Relaxed structures from a DFT study of an O vacancy holding one H in amorphous Sn-Zn oxide (Sn:Zn = 1:2)

They can include metastable forms and reference structures, such as a clean host or a free molecule. Learned potentials proposed many of the starting structures, and made any amorphous part.

A periodic cell (HO87Sn22Zn44, charge +1), relaxed in r2SCAN:
154
Lattice="12.3566 0 0 0 12.3566 0 0 0 12.3566" pbc="T T T"
O 8.39 0.853 0.039
Zn 4.032 11.021 0
Zn 6.319 1.141 0.34
Zn 10.616 5.851 0.257
O 0.929 1.54 0.534
Zn 2.838 1.815 0.543
O 2.176 7.767 0.473
O 7.038 4.289 0.58
O 4.239 5.511 0.577
Zn 6.417 9.697 0.647
Zn 11.543 2.519 0.662
O 4.501 9.192 0.741
O 5.758 11.693 0.66
Sn 7.633 6.419 0.843
Zn 11.241 9.267 0.938
O 4.66 2.357 0.957
O 11.638 7.275 1.14
O 8.033 8.522 1.167
O 2.685 11.888 1.181
Sn 0.519 11.996 1.236
O 0.964 4.434 1.25
O 9.662 2.755 1.448
Zn 1.083 6.35 1.562
O 9.385 5.878 1.922
O 0.405 10.064 1.891
O 11.029 0.254 2.032
Sn 9.05 0.883 2.02
Zn 2.081 9.018 2.142
O 7.123 1.574 2.261
Zn 7.163 3.516 2.499
O 6.584 6.263 2.493
Zn 4.74 5.55 2.565
O 8.362 11.45 2.607
Zn 6.364 11.826 2.592
O 10.369 9.16 2.702
O 2.709 1.905 2.798
Zn 10.136 4.059 2.827
Zn 4.664 2.25 2.948
O 6.374 9.818 2.921
Sn 1.469 3.468 2.978
Sn 8.353 9.423 2.992
O 11.974 2.633 3.103
O 2.765 4.991 3.13
Sn 10.706 7.139 3.072
O 1.209 7.546 3.131
Sn 2.927 12.101 3.24
O 0.926 12.251 3.284
O 4.834 0.324 3.411
O 4.159 7.267 3.381
O 5.471 3.895 3.518
O 11.438 5.344 3.504
Zn 4.85 9.002 3.619
O 3.067 10.068 3.584
O 8.466 3.984 3.957
Zn 7.74 5.869 3.976
Zn 11.97 9.929 3.965
Sn 11.638 0.846 4.074
O 9.528 1.287 4.147
O 8.81 7.516 4.062
Sn 2.546 6.617 4.305
O 11.312 8.057 4.914
O 11.008 11.423 4.892
O 1.403 3.341 5.04
O 8.54 9.968 4.978
Zn 9.006 11.863 5.126
Zn 11.986 4.648 5.187
Zn 4.98 0.478 5.411
O 3.008 12.09 5.382
O 1.11 5.95 5.545
O 4.136 2.302 5.554
Sn 8.715 2.689 5.593
Sn 5.435 3.914 5.56
O 6.575 5.648 5.55
O 4.872 9.312 5.686
O 6.66 11.876 5.708
Zn 2.127 1.532 5.849
O 6.772 2.299 5.759
O 3.829 5.294 5.792
O 0.83 9.903 5.755
O 0.186 1.038 5.925
O 10.547 3.472 5.851
O 2.676 7.969 5.914
Sn 9.514 8.374 5.889
Sn 2.867 10.048 5.871
Zn 0.555 7.848 6.205
Zn 6.651 9.969 6.167
Zn 4.47 7.499 6.512
Sn 2.141 4.46 6.597
O 9.411 6.487 6.724
Zn 11.893 11.066 6.737
O 8.916 0.752 6.792
O 7.641 8.396 6.883
Zn 11.904 2.435 7.049
Sn 7.409 6.406 7.184
O 8.286 4.025 7.291
O 0.185 4.322 7.317
O 10.368 9.562 7.294
Zn 10.156 4.756 7.367
Sn 6.954 0.437 7.492
Zn 4.357 2.189 7.644
O 2.47 2.672 7.604
O 5.436 3.838 7.699
O 4.876 0.392 7.755
O 3.067 10.234 7.904
O 5.475 6.811 7.964
O 0.089 7.187 7.961
O 7.089 10.896 8.299
O 10.623 2.343 8.446
O 2.497 5.381 8.383
Zn 10.15 0.501 8.466
Zn 8.758 9.895 8.568
O 11.88 11.741 8.573
Zn 4.363 5.245 8.669
Zn 11.16 8.318 8.717
Zn 3.409 11.934 8.948
O 7.084 1.687 9.006
Sn 7.235 3.661 9.018
Sn 0.504 5.526 9.005
O 7.615 5.835 9.101
O 10.758 5.186 9.217
Zn 3.609 9.127 9.328
Zn 2.324 2.706 9.59
O 9.394 8.327 9.576
O 9.531 11.463 9.709
O 2.367 0.822 9.948
Zn 9.337 6.356 9.86
O 0.6 3.639 9.978
Zn 6.044 6.714 10.026
Zn 6.137 10.671 9.973
Sn 10.831 3.275 10.191
O 5.602 4.605 10.179
O 12.302 9.049 10.179
O 4.048 7.569 10.273
Sn 11.398 10.816 10.347
O 8.739 3.555 10.405
O 4.285 10.738 10.376
Zn 0.68 0.935 10.802
O 0.894 6.152 10.859
O 11.227 1.539 11.128
O 3.099 3.375 11.334
O 7.394 10.083 11.266
H 6.145 2.299 11.386
Zn 0.928 7.976 11.354
Zn 8.866 8.725 11.5
Zn 8.652 11.595 11.469
O 0.391 11.49 11.641
Zn 1.373 4.412 11.72
O 9.038 6.688 11.735
O 6.212 7.161 11.886
O 10.227 10.16 11.948
Sn 5.04 3.86 11.991
O 11.09 4.168 11.976
Zn 8.454 2.973 12.206
Sn 4.157 7.431 12.279

A periodic cell (HO87Sn22Zn44, charge +1), relaxed in HSE06:
154
Lattice="12.3566 0 0 0 12.3566 0 0 0 12.3566" pbc="T T T"
Zn 4.031 10.999 0.005
O 8.404 0.822 0.058
Zn 6.302 1.138 0.328
Zn 10.6 5.825 0.283
O 2.18 7.815 0.386
O 0.944 1.518 0.517
Zn 2.803 2.01 0.501
O 7.016 4.312 0.581
O 4.261 5.569 0.626
Zn 11.494 2.439 0.651
Zn 6.411 9.689 0.653
O 5.74 11.692 0.655
Sn 7.614 6.422 0.84
O 4.498 9.148 0.779
O 4.669 2.409 0.925
Zn 11.217 9.255 0.959
O 11.62 7.261 1.197
O 8.018 8.51 1.18
O 2.639 11.718 1.232
Sn 0.53 11.995 1.241
O 1.054 4.49 1.287
O 9.63 2.758 1.435
Zn 1.097 6.415 1.54
O 9.35 5.868 1.924
O 0.355 10.082 1.921
O 11.042 0.311 2.008
Sn 9.043 0.885 2.025
Zn 2.096 9.124 2.05
O 7.117 1.563 2.251
Zn 7.165 3.504 2.498
O 6.577 6.272 2.488
O 8.364 11.452 2.604
Zn 6.357 11.833 2.581
O 2.705 1.936 2.736
Zn 4.76 5.566 2.666
O 10.322 9.139 2.703
Zn 10.143 4.032 2.845
Zn 4.653 2.246 2.924
O 6.365 9.819 2.908
Sn 1.498 3.502 2.99
Sn 8.331 9.432 2.995
O 11.995 2.664 3.102
Sn 10.626 7.124 3.071
O 1.398 7.593 3.068
O 2.819 5.022 3.195
Sn 2.92 12.073 3.243
O 0.936 12.296 3.271
O 4.806 0.32 3.398
O 5.489 3.864 3.547
O 11.406 5.367 3.518
O 3.077 10.052 3.592
Zn 4.837 9.033 3.651
O 4.41 7.169 3.928
O 8.463 3.967 3.963
Zn 7.714 5.851 3.982
Zn 11.943 9.921 3.971
Sn 11.646 0.872 4.058
O 9.542 1.299 4.135
O 8.78 7.509 4.069
Sn 2.549 6.643 4.343
O 11.3 8.051 4.886
O 11.025 11.447 4.87
O 1.417 3.342 5.027
O 8.555 9.966 4.963
Zn 9.03 11.861 5.123
Zn 11.984 4.647 5.18
Zn 4.962 0.439 5.41
O 2.993 12.066 5.372
O 1.127 5.939 5.538
O 4.152 2.265 5.563
Sn 8.719 2.684 5.602
Sn 5.447 3.867 5.583
O 6.588 5.601 5.577
O 4.857 9.391 5.711
O 6.659 11.886 5.72
O 6.791 2.283 5.782
O 10.535 3.473 5.85
O 0.83 9.904 5.762
O 0.174 1.061 5.903
Zn 2.122 1.512 5.851
O 3.85 5.193 5.893
Sn 9.505 8.371 5.874
Sn 2.864 10.029 5.906
O 2.663 7.972 5.956
Zn 4.606 7.405 6.186
Zn 0.564 7.854 6.215
Zn 6.633 9.994 6.234
Sn 2.127 4.43 6.602
O 9.391 6.493 6.718
Zn 11.904 11.07 6.732
O 8.919 0.753 6.784
O 7.643 8.398 6.857
Zn 11.883 2.437 7.051
Sn 7.402 6.424 7.183
O 8.293 3.988 7.304
O 0.173 4.323 7.293
O 10.357 9.55 7.274
Zn 10.13 4.753 7.372
Sn 6.959 0.456 7.482
Zn 4.343 2.176 7.642
O 2.456 2.649 7.596
O 5.463 3.801 7.719
O 4.898 0.393 7.784
O 5.471 6.841 7.869
O 0.062 7.164 7.948
O 3.03 10.267 7.917
O 7.102 10.909 8.291
O 2.471 5.318 8.4
Zn 10.137 0.509 8.483
O 10.628 2.344 8.467
Zn 4.374 5.296 8.512
Zn 8.77 9.894 8.564
O 11.861 11.743 8.573
Zn 11.146 8.315 8.7
O 7.127 1.68 9.003
Sn 7.234 3.649 9.019
Sn 0.485 5.513 8.978
Zn 3.412 11.947 8.976
O 7.595 5.82 9.079
O 10.748 5.177 9.219
Zn 3.629 9.127 9.284
Zn 2.323 2.748 9.599
O 9.38 8.306 9.565
O 9.54 11.45 9.72
Zn 9.31 6.337 9.869
O 2.377 0.862 9.96
O 0.578 3.639 9.951
Zn 6.02 6.675 10.006
Zn 6.151 10.689 9.97
O 12.309 9.08 10.12
Sn 10.826 3.284 10.201
O 5.598 4.594 10.18
O 4.073 7.57 10.244
Sn 11.397 10.816 10.339
O 8.746 3.568 10.413
O 4.295 10.72 10.379
Zn 0.685 0.928 10.812
O 0.84 6.164 10.818
O 11.221 1.552 11.125
Zn 0.959 7.989 11.252
O 7.387 10.079 11.274
H 6.23 2.324 11.398
O 3.081 3.448 11.36
Zn 8.853 8.71 11.486
Zn 8.672 11.565 11.488
Zn 1.23 4.43 11.72
O 9.035 6.671 11.749
O 0.357 11.492 11.651
O 6.216 7.154 11.866
O 10.238 10.121 11.927
Sn 5.037 3.931 12.005
O 11.193 4.17 11.985
Zn 8.377 2.926 12.185
Sn 4.163 7.437 12.236

A periodic cell (HO87Sn22Zn44, charge +1), relaxed in r2SCAN:
154
Lattice="12.3566 0 0 0 12.3566 0 0 0 12.3566" pbc="T T T"
O 8.256 0.895 0.013
Zn 3.959 10.979 0.034
Zn 10.6 5.833 0.275
Zn 2.835 1.971 0.411
O 2.126 7.923 0.387
Zn 6.34 0.989 0.457
O 0.954 1.533 0.511
O 6.946 4.256 0.547
O 4.873 2.267 0.556
Zn 6.386 9.712 0.675
Zn 11.458 2.386 0.761
O 4.196 5.666 0.751
Sn 7.585 6.415 0.832
O 5.65 11.614 0.771
O 4.484 9.155 0.862
Zn 11.202 9.314 0.977
O 11.591 7.299 1.185
O 7.936 8.49 1.182
O 1.013 4.617 1.324
O 2.588 11.645 1.285
Sn 0.473 12.049 1.299
O 9.509 2.771 1.472
Zn 1.083 6.513 1.496
O 10.981 0.391 1.914
O 9.341 5.858 1.917
Sn 8.98 0.852 2.04
O 0.301 10.14 2.031
Zn 2.075 9.212 2.053
O 7.034 1.562 2.332
O 8.26 11.369 2.357
O 2.863 2.035 2.514
Zn 7.22 3.53 2.526
O 6.597 6.155 2.515
Zn 4.834 2.172 2.712
O 10.289 9.15 2.697
Zn 6.295 11.742 2.713
Zn 10.147 4.053 2.811
Zn 4.767 5.557 2.78
O 11.994 2.69 2.943
Sn 1.548 3.507 2.911
Sn 8.302 9.413 2.998
O 6.328 9.777 3.04
Sn 10.632 7.143 3.085
O 1.362 7.649 3.055
O 2.865 5.018 3.248
O 0.93 0.148 3.301
Sn 2.894 12.081 3.274
O 4.784 0.346 3.46
O 5.486 3.784 3.558
O 11.332 5.37 3.606
O 3.053 10.051 3.64
Zn 4.788 9.004 3.73
O 8.514 3.949 4.012
Zn 7.776 5.826 4.016
O 4.396 7.146 4.026
Zn 11.923 9.986 4.006
O 9.39 1.153 4.08
O 8.771 7.51 4.084
Sn 11.593 1.079 4.226
Sn 2.483 6.666 4.328
O 1.391 3.236 4.935
O 11.304 8.098 4.898
O 8.561 9.994 4.948
O 11.034 11.527 4.851
Zn 11.91 4.469 5.164
Zn 9.089 11.815 5.221
O 2.999 12.06 5.403
Zn 4.91 0.478 5.501
O 10.805 2.829 5.504
O 1.082 5.869 5.493
Sn 8.797 2.592 5.601
Sn 5.476 3.814 5.611
O 6.609 5.574 5.564
O 6.58 11.864 5.745
O 6.832 2.232 5.828
O 4.794 9.342 5.799
O 0.8 9.949 5.791
Zn 2.14 1.436 5.915
O 4.119 2.286 5.859
Sn 9.493 8.401 5.892
O 0.244 0.873 6.039
O 3.866 5.128 5.99
O 2.572 7.951 5.987
Sn 2.827 10.023 5.956
Zn 0.506 7.859 6.22
Zn 4.506 7.344 6.255
Zn 6.559 10 6.274
Sn 2.058 4.379 6.535
O 9.371 6.503 6.734
Zn 12.06 11.316 6.715
O 8.913 0.683 6.827
O 7.592 8.422 6.829
O 12.246 4.428 7.23
Sn 7.348 6.467 7.171
Zn 12.166 2.342 7.276
O 8.591 3.874 7.252
O 10.29 9.591 7.304
Zn 10.265 4.863 7.428
Sn 6.918 0.466 7.503
O 1.936 2.593 7.523
O 5.701 3.892 7.692
O 4.854 0.419 7.847
Zn 4.295 2.242 7.902
O 5.424 6.819 7.925
O 0.004 7.205 7.952
O 2.975 10.299 7.976
O 2.405 5.319 8.316
O 7.047 10.901 8.316
Zn 10.127 0.527 8.482
O 10.697 2.343 8.483
Zn 4.341 5.147 8.466
Zn 8.739 9.946 8.578
O 11.87 11.801 8.616
Zn 11.093 8.374 8.698
Sn 7.365 3.642 8.933
Sn 0.472 5.555 8.986
O 7.621 5.77 9.035
Zn 3.379 11.976 9.043
O 7.156 1.675 9.056
H 3.963 3.09 9.231
O 10.75 5.222 9.341
Zn 3.562 9.131 9.308
Zn 2.365 2.758 9.616
O 9.314 8.341 9.583
O 9.504 11.491 9.735
O 0.594 3.659 9.942
Zn 9.29 6.388 9.87
Zn 5.948 6.626 9.973
Zn 6.095 10.666 9.979
O 2.364 0.871 10.081
O 12.248 9.105 10.122
Sn 10.852 3.275 10.237
O 5.602 4.58 10.23
O 4.003 7.583 10.258
O 8.766 3.567 10.429
O 4.25 10.716 10.434
Sn 11.373 10.867 10.372
O 0.839 6.207 10.837
Zn 0.653 0.934 10.863
O 11.181 1.528 11.183
Zn 0.909 8.045 11.252
O 7.346 10.11 11.299
Zn 8.82 8.736 11.506
Zn 8.628 11.602 11.489
O 2.971 3.563 11.556
O 0.356 11.467 11.71
Zn 1.134 4.457 11.764
O 9.02 6.678 11.755
O 6.167 7.113 11.839
Sn 4.915 4.103 12.039
O 10.185 10.161 11.957
O 11.207 4.141 12.054
Zn 8.406 2.987 12.202
Sn 4.117 7.494 12.252

A periodic cell (HO87Sn22Zn44, charge +1), relaxed in HSE06:
154
Lattice="12.3566 0 0 0 12.3566 0 0 0 12.3566" pbc="T T T"
O 8.252 0.895 0.019
Zn 3.967 10.974 0.044
Zn 10.587 5.83 0.285
Zn 2.82 2.029 0.423
O 2.128 7.932 0.369
Zn 6.332 1.003 0.467
O 0.959 1.503 0.502
O 4.88 2.304 0.546
O 6.941 4.267 0.513
Zn 11.447 2.364 0.74
Zn 6.385 9.711 0.679
O 4.201 5.687 0.765
Sn 7.574 6.412 0.842
O 5.649 11.623 0.773
O 4.484 9.152 0.859
Zn 11.188 9.314 0.995
O 11.572 7.296 1.208
O 7.914 8.477 1.212
O 1.013 4.638 1.328
O 2.567 11.569 1.32
Sn 0.469 12.051 1.306
O 9.506 2.768 1.465
Zn 1.071 6.538 1.493
O 10.982 0.411 1.889
O 9.33 5.861 1.919
Sn 8.978 0.858 2.034
Zn 2.066 9.244 2.031
O 0.276 10.158 2.045
O 7.036 1.561 2.334
O 8.264 11.374 2.348
O 2.851 2.091 2.48
Zn 7.199 3.541 2.517
O 6.612 6.081 2.52
Zn 4.807 2.178 2.718
O 10.266 9.136 2.702
Zn 6.288 11.753 2.71
Zn 10.138 4.051 2.811
Zn 4.764 5.55 2.811
O 12.013 2.696 2.949
Sn 1.548 3.535 2.905
O 1.377 7.677 3.041
Sn 8.293 9.426 3.001
Sn 10.599 7.14 3.086
O 6.329 9.789 3.062
O 0.949 0.175 3.29
O 2.851 5.046 3.257
Sn 2.883 12.03 3.293
O 4.744 0.344 3.45
O 5.481 3.768 3.591
O 11.3 5.381 3.622
O 3.051 10.031 3.673
Zn 4.803 9.003 3.777
O 8.511 3.928 4.01
Zn 7.78 5.813 4.043
Zn 11.903 9.977 4.016
O 9.403 1.143 4.062
O 4.395 7.141 4.052
O 8.758 7.508 4.086
Sn 11.614 1.1 4.227
Sn 2.476 6.7 4.31
O 11.071 11.556 4.842
O 1.412 3.26 4.923
O 11.282 8.097 4.893
O 8.589 9.993 4.933
Zn 11.938 4.45 5.139
Zn 9.135 11.803 5.216
O 2.992 12.044 5.409
Zn 4.896 0.465 5.502
O 10.819 2.797 5.468
O 1.107 5.874 5.478
Sn 8.816 2.565 5.568
Sn 5.5 3.799 5.634
O 6.632 5.545 5.601
O 6.558 11.854 5.75
O 6.861 2.227 5.846
O 4.771 9.329 5.833
O 0.807 9.946 5.803
Zn 2.161 1.459 5.91
O 4.146 2.279 5.875
Sn 9.473 8.397 5.883
O 0.27 0.891 6.027
O 3.901 5.101 6.024
O 2.56 7.949 5.982
Sn 2.821 10.012 5.971
Zn 0.493 7.852 6.218
Zn 4.471 7.31 6.284
Zn 6.519 10.005 6.328
Sn 2.077 4.399 6.521
O 9.336 6.518 6.734
Zn 12.12 11.351 6.713
O 8.922 0.664 6.812
O 7.571 8.421 6.805
O 8.665 3.832 7.209
O 12.24 4.444 7.2
Sn 7.326 6.489 7.187
Zn 12.176 2.366 7.262
O 10.262 9.56 7.301
Zn 10.278 4.912 7.41
Sn 6.936 0.457 7.479
O 1.937 2.627 7.502
O 5.749 3.868 7.714
O 4.887 0.422 7.864
Zn 4.346 2.243 7.915
O 5.426 6.815 7.948
O 12.342 7.187 7.945
O 2.968 10.304 7.975
O 2.395 5.327 8.3
O 7.055 10.903 8.312
Zn 10.138 0.518 8.487
O 10.727 2.324 8.491
Zn 4.343 5.104 8.525
Zn 8.748 9.94 8.585
O 11.866 11.777 8.622
Zn 11.079 8.364 8.694
Sn 7.463 3.603 8.845
O 7.2 1.661 9.019
Sn 0.47 5.547 8.966
O 7.625 5.714 9.009
Zn 3.389 11.984 9.036
H 3.956 3.109 9.228
O 10.751 5.217 9.332
Zn 3.56 9.162 9.331
Zn 2.344 2.759 9.589
O 9.293 8.312 9.579
O 9.52 11.478 9.748
O 0.586 3.67 9.922
Zn 9.268 6.358 9.884
O 2.344 0.879 10.04
Zn 5.937 6.625 9.994
Zn 6.112 10.691 9.987
O 12.242 9.102 10.11
Sn 10.868 3.278 10.225
O 5.491 4.663 10.247
O 3.988 7.614 10.284
O 8.78 3.547 10.398
O 4.262 10.739 10.433
Sn 11.375 10.85 10.372
O 0.83 6.204 10.806
Zn 0.654 0.914 10.868
O 11.187 1.545 11.174
Zn 0.931 8.033 11.214
O 7.35 10.116 11.308
Zn 8.809 8.726 11.495
Zn 8.649 11.594 11.509
O 2.958 3.584 11.564
O 0.329 11.46 11.72
Zn 1.123 4.474 11.757
O 8.999 6.671 11.767
O 6.166 7.128 11.86
O 10.189 10.136 11.947
Sn 4.891 4.132 12.043
O 11.204 4.144 12.04
Zn 8.404 2.992 12.186
Sn 4.117 7.499 12.26

A periodic cell (HO87Sn22Zn44, charge +1), relaxed in r2SCAN:
154
Lattice="12.3566 0 0 0 12.3566 0 0 0 12.3566" pbc="T T T"
O 8.362 0.831 0.073
H 6.811 4.131 0.142
Zn 10.714 5.86 0.217
Zn 2.869 1.666 0.447
Zn 6.378 1.009 0.509
O 0.913 1.486 0.537
O 2.156 7.615 0.485
O 4.794 2.178 0.647
O 4.474 9.045 0.589
Zn 6.403 9.543 0.615
Zn 11.65 2.575 0.735
O 7.579 4.272 0.732
O 5.785 11.544 0.704
O 4.257 5.458 0.768
Zn 11.264 9.191 0.934
Sn 7.782 6.491 0.982
O 2.71 11.873 1.115
O 11.668 7.235 1.21
O 8.142 8.524 1.192
Sn 0.507 11.955 1.225
O 0.822 4.359 1.278
O 9.81 2.649 1.576
Zn 1.114 6.3 1.588
O 0.423 10.035 1.865
O 9.491 5.864 1.97
Zn 2.094 8.994 2.011
O 11.036 0.142 2.085
Sn 9.076 0.823 2.082
O 7.175 1.596 2.327
O 2.825 1.946 2.646
Zn 7.236 3.519 2.634
O 6.673 6.127 2.564
O 8.332 11.4 2.608
Zn 6.347 11.649 2.639
Zn 4.801 2.224 2.684
Zn 4.782 5.532 2.668
O 10.425 9.131 2.746
Zn 10.2 4.036 2.896
O 6.395 9.661 2.886
Sn 1.535 3.438 2.979
Sn 8.404 9.39 3.026
O 2.689 5.087 3.076
Sn 10.766 7.1 3.12
O 1.246 7.595 3.145
O 12.06 2.577 3.155
Sn 2.985 12.082 3.165
O 0.996 12.263 3.242
O 4.886 0.329 3.337
O 3.097 10.032 3.456
O 5.47 3.819 3.558
O 11.507 5.308 3.56
Zn 4.813 8.989 3.607
O 4.375 7.127 3.915
O 8.531 3.966 4.037
Zn 12.002 9.883 3.961
Sn 11.702 0.795 4.081
Zn 7.777 5.835 4.127
O 8.829 7.478 4.086
O 9.566 1.204 4.166
Sn 2.487 6.634 4.345
O 11.063 11.389 4.9
O 1.51 3.31 5.047
O 11.305 7.98 4.977
O 8.563 9.931 4.987
Zn 12.073 4.54 5.198
Zn 9.096 11.773 5.17
Zn 5.012 0.529 5.342
O 3.046 12.087 5.278
Sn 8.765 2.567 5.588
Sn 5.461 3.838 5.638
O 1.137 5.91 5.602
O 4.816 9.395 5.637
O 4.15 2.266 5.673
O 6.58 5.583 5.664
O 0.824 9.907 5.701
O 6.601 11.828 5.684
O 6.793 2.222 5.756
O 10.608 3.37 5.796
Sn 2.855 10.072 5.848
O 0.258 0.969 5.942
Zn 2.19 1.511 5.858
O 3.867 5.18 5.876
Sn 9.494 8.314 5.924
O 2.631 7.992 5.97
Zn 4.577 7.383 6.093
Zn 0.555 7.846 6.239
Zn 6.575 9.953 6.218
Sn 2.175 4.438 6.672
Zn 11.986 11.111 6.735
O 8.91 0.634 6.772
O 9.237 6.448 6.798
O 7.602 8.423 6.87
Zn 11.909 2.359 7.045
O 8.431 3.782 7.246
Zn 10.137 4.754 7.227
O 0.176 4.242 7.301
Sn 7.218 6.51 7.307
O 10.318 9.539 7.305
Sn 6.934 0.335 7.471
O 2.481 2.665 7.678
O 4.902 0.447 7.815
Zn 4.383 2.256 7.764
O 2.892 10.544 7.817
O 5.609 3.742 7.878
O 5.326 7.081 7.863
O 12.257 7.123 7.898
O 7.033 10.8 8.267
O 10.624 2.211 8.42
O 2.316 5.449 8.424
Zn 10.098 0.396 8.454
Zn 8.712 9.839 8.553
O 11.871 11.719 8.573
Zn 11.087 8.321 8.73
Sn 7.38 3.38 8.871
Zn 3.762 6.55 8.914
Sn 0.344 5.503 8.973
Zn 3.441 12.129 8.963
O 7.275 1.42 9.077
O 10.645 5.076 9.139
O 7.517 5.597 9.102
Zn 3.212 9.508 9.303
O 9.28 8.208 9.525
Zn 2.203 2.726 9.606
O 9.513 11.372 9.717
Zn 9.305 6.258 9.85
O 0.483 3.628 9.968
Zn 6.119 10.615 9.969
O 2.37 0.874 10.08
Sn 10.801 3.179 10.132
O 12.303 9.027 10.103
O 3.076 7.974 10.285
Sn 11.404 10.773 10.339
O 4.287 10.852 10.349
O 8.714 3.442 10.385
Zn 6.345 6.255 10.396
O 4.468 5.859 10.574
Zn 0.633 0.909 10.835
O 0.546 6.133 10.878
O 11.176 1.487 11.145
Zn 1.184 7.94 11.1
O 7.393 10.032 11.254
O 2.81 3.376 11.418
Zn 8.884 8.691 11.444
Zn 8.636 11.561 11.473
O 0.399 11.443 11.627
Sn 4.705 3.976 11.694
Zn 1.158 4.45 11.727
O 9.067 6.653 11.734
O 10.243 10.092 11.941
O 10.877 4.078 11.965
O 6.297 7.154 12.034
Sn 4.079 7.262 12.119
Zn 8.853 2.905 12.233
Zn 4.056 10.94 12.333

A periodic cell (HO87Sn22Zn44, charge +1), relaxed in HSE06:
154
Lattice="12.3566 0 0 0 12.3566 0 0 0 12.3566" pbc="T T T"
O 8.349 0.805 0.087
H 6.804 4.129 0.128
Zn 10.684 5.852 0.245
Zn 6.354 1.003 0.533
O 0.903 1.47 0.534
Zn 2.852 1.701 0.465
O 2.156 7.654 0.461
O 4.495 9.035 0.551
Zn 6.406 9.541 0.618
O 4.784 2.188 0.668
Zn 11.594 2.492 0.677
O 7.578 4.247 0.706
O 5.78 11.537 0.715
O 4.227 5.491 0.782
Sn 7.768 6.476 0.98
Zn 11.25 9.195 0.951
O 2.695 11.852 1.127
O 11.645 7.238 1.236
O 8.111 8.502 1.215
Sn 0.511 11.954 1.23
O 0.889 4.409 1.314
O 9.797 2.642 1.543
Zn 1.104 6.343 1.564
O 0.402 10.051 1.877
O 9.472 5.863 1.969
Zn 2.075 9.013 2.011
O 11.042 0.178 2.076
Sn 9.072 0.822 2.094
O 7.184 1.587 2.332
O 2.806 1.949 2.643
Zn 7.236 3.52 2.623
O 6.686 6.061 2.558
O 8.339 11.393 2.582
Zn 6.347 11.648 2.646
Zn 4.778 2.221 2.706
Zn 4.783 5.517 2.685
O 10.397 9.122 2.749
Zn 10.211 4.015 2.891
O 6.396 9.666 2.913
Sn 1.545 3.453 2.981
Sn 8.392 9.394 3.029
Sn 10.725 7.098 3.122
O 1.294 7.583 3.13
O 12.066 2.601 3.178
O 2.752 5.044 3.15
Sn 2.976 12.075 3.164
O 0.997 12.288 3.232
O 4.866 0.32 3.34
O 3.095 10.041 3.457
O 5.487 3.796 3.579
O 11.469 5.328 3.578
Zn 4.809 9 3.636
O 4.393 7.129 3.946
O 8.542 3.942 4.03
Zn 11.96 9.875 3.993
Sn 11.709 0.816 4.066
Zn 7.783 5.816 4.134
O 8.819 7.475 4.087
O 9.578 1.208 4.162
Sn 2.506 6.63 4.335
O 11.088 11.422 4.893
O 1.518 3.305 5.047
O 11.289 7.995 4.963
O 8.584 9.932 4.974
Zn 12.088 4.531 5.182
Zn 9.137 11.764 5.196
Zn 4.995 0.508 5.349
O 3.031 12.084 5.27
Sn 8.778 2.565 5.582
Sn 5.477 3.827 5.645
O 1.162 5.904 5.58
O 4.176 2.261 5.679
O 6.609 5.544 5.684
O 4.793 9.414 5.656
O 0.832 9.928 5.711
O 6.592 11.83 5.702
O 6.818 2.226 5.785
O 10.612 3.365 5.793
Sn 2.847 10.074 5.849
O 0.257 0.966 5.946
Zn 2.201 1.526 5.86
O 3.893 5.154 5.904
O 2.62 8 5.947
Sn 9.472 8.312 5.919
Zn 4.562 7.39 6.098
Zn 0.552 7.836 6.222
Zn 6.549 9.964 6.255
Sn 2.185 4.442 6.658
Zn 12.105 11.248 6.715
O 8.916 0.635 6.772
O 9.218 6.457 6.798
O 7.571 8.404 6.828
Zn 11.907 2.379 7.048
O 8.467 3.765 7.241
Zn 10.144 4.771 7.219
O 0.184 4.257 7.279
Sn 7.207 6.51 7.307
O 10.271 9.514 7.302
Sn 6.945 0.349 7.464
O 2.504 2.688 7.672
O 4.927 0.465 7.83
Zn 4.403 2.272 7.762
O 2.888 10.558 7.805
O 5.652 3.733 7.894
O 5.324 7.071 7.852
O 12.247 7.111 7.879
O 7.044 10.815 8.266
O 10.645 2.212 8.443
O 2.309 5.466 8.391
Zn 10.099 0.405 8.473
Zn 8.72 9.842 8.558
O 11.866 11.72 8.585
Zn 11.082 8.322 8.702
Sn 7.422 3.375 8.848
Zn 3.755 6.554 8.918
Sn 0.352 5.505 8.951
Zn 3.45 12.145 8.956
O 7.301 1.429 9.062
O 10.653 5.084 9.136
O 7.514 5.585 9.089
Zn 3.223 9.541 9.307
O 9.276 8.2 9.527
Zn 2.204 2.74 9.607
O 9.528 11.369 9.733
Zn 9.294 6.258 9.849
O 0.485 3.631 9.926
O 2.339 0.883 10.04
Zn 6.129 10.626 9.968
Sn 10.814 3.21 10.131
O 12.298 9.032 10.078
O 3.093 7.994 10.267
Sn 11.4 10.755 10.332
O 4.295 10.875 10.344
O 8.732 3.447 10.384
Zn 6.322 6.151 10.419
O 4.428 5.864 10.587
Zn 0.619 0.895 10.829
O 0.576 6.136 10.835
Zn 1.201 7.936 11.055
O 11.163 1.524 11.152
O 7.39 10.026 11.257
O 2.788 3.376 11.438
Zn 8.87 8.672 11.436
Zn 8.657 11.528 11.498
O 0.351 11.45 11.637
Sn 4.665 3.997 11.735
Zn 1.072 4.431 11.733
O 9.058 6.64 11.743
O 10.241 10.067 11.93
O 11.016 4.11 11.95
O 6.297 7.1 12.035
Sn 4.069 7.266 12.109
Zn 8.784 2.818 12.206
Zn 4.06 10.935 12.337
